Simulation summary

the gas-phase abstraction TaH3Cp2 + H → TaH2Cp2 + H2 by transition-state theory with Eckart tunneling on ωB97M-V//ωB97X-D3(BJ) (remark: not checked against measurements; strong spin-orbit coupling is left out) => decadic logarithm of the fraction of reactive collisions in the infinite-pressure limit at 100 °C -1.8, decadic logarithm of the fraction of reactive collisions in the infinite-pressure limit at 200 °C -1.7, decadic logarithm of the fraction of reactive collisions in the infinite-pressure limit at 300 °C -1.7, decadic logarithm of the fraction of reactive collisions in the infinite-pressure limit at 400 °C -1.7
abstraction GaF3(g) + H(g) → GaF2(g) + HF(g) by transition-state theory with Eckart tunneling on ωB97M-V//ωB97X-D3(BJ) => decadic logarithm of the fraction of reactive collisions in the infinite-pressure limit at 100 °C -5.3, decadic logarithm of the fraction of reactive collisions in the infinite-pressure limit at 200 °C -4.6, decadic logarithm of the fraction of reactive collisions in the infinite-pressure limit at 300 °C -4.1, decadic logarithm of the fraction of reactive collisions in the infinite-pressure limit at 400 °C -3.7
bare W(110) surface, reaction AlCl3 → AlCl2* + Cl*, 10 Pa gas pressure, 1.13 nm² cell by transition-state theory on optB88-vdW//r2SCAN+rVV10 (remark: r2SCAN+rVV10 missed its lab check on sticking probabilities; an upper limit; no saddle was found) => log10 of the reaction probability at 250 °C 0.0
a-SiO2 with an OH site density of 4.1 sites/nm², reaction O-H* + AlMe2(OiPr) → O-AlMe2* + iPrOH (AlMe2(OiPr) = isopropoxodimethylaluminium), 10 Pa gas pressure, 1.45 nm² cell by transition-state theory on HSE06-D3(BJ)//r2SCAN+rVV10 (remark: r2SCAN+rVV10 missed its lab check on sticking probabilities; an upper limit; no saddle was found; one patch of a glass that a learned potential made; the slab has a lower form) => log10 of the reaction probability at 250 °C 0.0
pristine (100) surface of TiN, reaction [C4H9S]* + Mo(MeCp)(CO)2(NO) → [C4H9S]Mo(MeCp)(CO)(NO)* + CO (Mo(MeCp)(CO)2(NO) = dicarbonyl(methylcyclopentadienyl)(nitrosyl)molybdenum) at a full inhibitor layer of butanethiol (bound by BuSH → C4H9S* + ½ H2; 5.6 per nm²), 10 Pa gas pressure, 1.78 nm² cell by transition-state theory on optB88-vdW//r2SCAN+rVV10 (remark: not checked against measurements; from a constrained structure, not a true saddle; the reference layer relaxed to a lower form; with estimated vibrations) => log10 of the reaction probability at 250 °C -44.8
gas-phase reaction MoOF4 + cyclo[OSiH2OSiH2OSiH2] → MoO(OSiH2OSiH2OSiH2F)F3, second reactant: a molecular model of a siloxane ring of three Si; surface modeled: silica by transition-state theory with Eckart tunneling on ωB97M-V//ωB97X-D3(BJ) (ωB97X-V for some structures) (remark: not checked against measurements) => decadic logarithm of the fraction of reactive collisions in the infinite-pressure limit at 100 °C -8.2, decadic logarithm of the fraction of reactive collisions in the infinite-pressure limit at 200 °C -7.5, decadic logarithm of the fraction of reactive collisions in the infinite-pressure limit at 300 °C -7.1, decadic logarithm of the fraction of reactive collisions in the infinite-pressure limit at 400 °C -6.7
reaction Ti(CH3)Cl3(g) + SiH4(g) → Ti(SiH3)Cl3(g) + CH4(g) by transition-state theory with Eckart tunneling on ωB97M-V//ωB97X-D3(BJ) (remark: not checked against measurements) => decadic logarithm of the fraction of reactive collisions in the infinite-pressure limit at 100 °C -21.3, decadic logarithm of the fraction of reactive collisions in the infinite-pressure limit at 200 °C -17.7, decadic logarithm of the fraction of reactive collisions in the infinite-pressure limit at 300 °C -15.3, decadic logarithm of the fraction of reactive collisions in the infinite-pressure limit at 400 °C -13.5
the gas-phase oxidative addition Rh(CH2CHCH2)(CO)2 + SiH2Cl2 → Rh(CH2CHCH2)(SiH2Cl)Cl(CO)2 by transition-state theory with Eckart tunneling on ωB97M-V//ωB97X-D3(BJ) (remark: this method missed its lab check on rates; may be far slower at low pressure) => decadic logarithm of the fraction of reactive collisions in the infinite-pressure limit at 100 °C -16.0, decadic logarithm of the fraction of reactive collisions in the infinite-pressure limit at 200 °C -13.9, decadic logarithm of the fraction of reactive collisions in the infinite-pressure limit at 300 °C -12.5, decadic logarithm of the fraction of reactive collisions in the infinite-pressure limit at 400 °C -11.5
gas-phase ligand exchange Ti(N(CH3)2)3Cp + BH3 → TiH(N(CH3)2)2Cp + BH2N(CH3)2 by transition-state theory with Eckart tunneling on ωB97M-V//ωB97X-D3(BJ) (remark: not checked against measurements; in ωB97M-V at 300 °C it's limited by collisions, so only an upper bound; overstated, as the saddle lies below the reactants) => decadic logarithm of the fraction of reactive collisions in the infinite-pressure limit at 100 °C 0.0, decadic logarithm of the fraction of reactive collisions in the infinite-pressure limit at 200 °C 0.0, decadic logarithm of the fraction of reactive collisions in the infinite-pressure limit at 300 °C 0.0, decadic logarithm of the fraction of reactive collisions in the infinite-pressure limit at 400 °C 0.0
a-Al2O3 with an OH site density of 7.2 sites/nm², reaction [C2H5O]* + MoCl5 → Cl* + [C2H5O]MoCl4 at a full inhibitor layer of ethanol (bound by EtOH + OH* → C2H5O* + H2O; 5.4 per nm²), less one molecule per cell,, 10 Pa gas pressure, 1.11 nm² cell by transition-state theory on rev-vdW-DF2//r2SCAN+rVV10 (remark: not checked against measurements; no saddle was found; one patch of a glass that a learned potential made; the products lie above the transition state; the slab has a lower form; with estimated vibrations) => log10 of the reaction probability at 400 °C -1.8
the gas-phase ligand exchange Ga(CH3)3 + Si2H6 → GaH(CH3)2 + CH3SiH2SiH3 by transition-state theory with Eckart tunneling on ωB97M-V//ωB97X-D3(BJ) (remark: not checked against measurements) => decadic logarithm of the fraction of reactive collisions in the infinite-pressure limit at 100 °C -21.4, decadic logarithm of the fraction of reactive collisions in the infinite-pressure limit at 200 °C -18.0, decadic logarithm of the fraction of reactive collisions in the infinite-pressure limit at 300 °C -15.8, decadic logarithm of the fraction of reactive collisions in the infinite-pressure limit at 400 °C -14.2
amorphous MoO3 with 4.1 OH per nm² (a model of molybdenum's native oxide), reaction O-H* + HfCp(OMe)3 → O-Hf(C5H5)(OMe)2* + MeOH (HfCp(OMe)3 = (cyclopentadienyl)trimethoxohafnium), 1.46 nm² cell, gas at 10 Pa by transition-state theory on r2SCAN+rVV10 (remark: this method missed its lab check on sticking probabilities; an upper limit; from a constrained structure, not a true saddle; one patch of a glass that a learned potential made; with estimated vibrations) => log10 of the reaction probability at 250 °C 0.0
bare Mo(110), reaction MoO2Cl2 → MoO2Cl* + Cl* at a full inhibitor layer of butyl(dimethylamino)dimethylsilane (bound by SiMe2(nBu)(NMe2) → SiC8H20N* + ½ H2; 2.0 per nm²), 1.54 nm² cell, gas at 10 Pa by transition-state theory on r2SCAN+rVV10 (remark: not checked against measurements; an upper limit; the inhibitors move aside, over an unknown barrier; with estimated vibrations) => log10 of the reaction probability at 400 °C 0.0
bare WC(0001), ending in W, reaction MoOCl4 → MoOCl3* + Cl*, 10 Pa gas pressure, 0.88 nm² cell by transition-state theory on rev-vdW-DF2//r2SCAN+rVV10 (remark: this method missed its lab check on sticking probabilities; an upper limit; no saddle was found) => log10 of the reaction probability at 250 °C 0.0
amorphous HfO2 with 6.7 OH per nm², reaction O-H* + Hf(NMe2)4 → O-Hf(NMe2)3* + HNMe2 (Hf(NMe2)4 = tetrakis(dimethylamido)hafnium) at a full inhibitor layer of butanethiol (bound by BuSH + OH* → C4H9S* + H2O; 3.3 per nm²), 1.19 nm² cell, gas at 10 Pa by transition-state theory on ωB97M-V//r2SCAN+rVV10 (remark: not checked against measurements; no saddle was found; one patch of a glass that a learned potential made; the products lie above the transition state; with estimated vibrations) => log10 of the reaction probability at 250 °C -2.9
amorphous Si3N4 surface with 4.3 NH2 nm⁻² and 4.3 NH nm⁻², reaction [C5H7O2]* + Ru(chd)(CO)3 → [C5H7O2]Ru(chd)(CO)2* + CO (Ru(chd)(CO)3 = tricarbonyl(1,3-cyclohexadiene)ruthenium) at a full inhibitor layer of acetylacetone (enol) (bound by Hacac + NH2* → C5H7O2* + NH3; 3.4 per nm²), 10 Pa gas pressure, 1.16 nm² cell by transition-state theory on optB88-vdW//r2SCAN+rVV10 (remark: not checked against measurements; its edge-sharing tetrahedra may be unusually reactive; no saddle was found; one patch of a glass that a learned potential made; the products lie above the transition state; the slab has a lower form; with estimated vibrations) => log10 of the reaction probability at 250 °C -10.0